Simulation summary

Calculations on the tetragonal Cr-Ag compound CrAg$_{8}$(001) surface (I4/mmm, no. 139) (6.1 Å film) with GGA-PBEsol yield a work function Φ of 4.39 eV.
Calculations on V6GeAs (Pm-3) with DFT-LDA yield a density of states within about 0.4 eV of the Fermi energy of 1.146 states/eV per atom.
Calculations on neutral V$_{\mathrm{Pd}}$ (site 1 of 3) in rhombohedral La-Pd compound La$_{3}$Pd$_{4}$ (R$\bar{3}$, no. 148) (28-atom cell) with HISS yield a density of states within about 0.4 eV of the Fermi energy of 0.540 states/eV per atom.
With SCAN+rVV10, we obtain for the (001) face of tetragonal nickel copper telluride (NiCuTe) (P4/nmm, no. 129) (17.3 Å film) (remark: doubtful: it includes the strain energy of another functional's geometry) an E$_{surf}$ of 0.68 J/m^2.